[r²SCAN] SrAu₂Ge₂ (I4/mmm), (001) surface, terminated by Sr over Ge and, on the other side, terminated by Ge over 2 Au: surface energy averaged over both terminations = 1.01 J m⁻², half the trace of the mean surface stress tensor (tensile positive) = 0.2 N/m
[r²SCAN] FeB-type lanthanum monosilicide (Pnma), (001) surface, terminated by LaSi over LaSi: mean in-plane tensile surface stress = 0.0 N/m
[r²SCAN] D022 VPd₃: magnetization M = 0.00 Bohr magnetons per atom
[r²SCAN+rVV10] TiHTeI (R3m): energy of exfoliation = 21.6 meV/Å², exfoliation energy E_exf = 61 meV per atom, work function difference ΔΦ between the two faces of the monolayer = 0.98 eV, monolayer thickness excluding van der Waals radii = 3.84 Å
[r²SCAN] HfZrO4 (Pc), Al on Zr's site next to Mg on Hf's site, an ordered alloy (remark: Al_Zr–Mg_Hf can rearrange into a lower defect): binding energy Eb (positive if bound) for (Al_{Zr}–Mg_{Hf})³⁻ formed from Al_{Zr}⁻ + Mg_{Hf}²⁻ = -0.09 eV
[HSE06] β-Si3N4 (P63/m), C on N's site: transition level ε(+/0) measured from the VBM = 1.13 eV, transition level ε(+/0) measured down from the CBM = 4.65 eV, transition level ε(0/−) measured from the VBM = 2.06 eV, transition level ε(0/−) measured down from the CBM = 3.72 eV
[r²SCAN with HSE06 band edges] Ca₂Ge₇O₁₆ (P4̄b2), Al atom occupying a Ge lattice site, at (x, y, z) = (0.37, 0.87, 0), Wyckoff 4g: unpaired electron number in the q = +1 state = 2, unpaired electron number in the q = 0 state = 1, unpaired electron number in the q = -1 state = 0.00
[r²SCAN] strontium gallate (SrGa₂O₄) (Ama2), (100) surface, terminated by GaO over O, from the bulk band edges: E_vac − E_VBM = 8.23 eV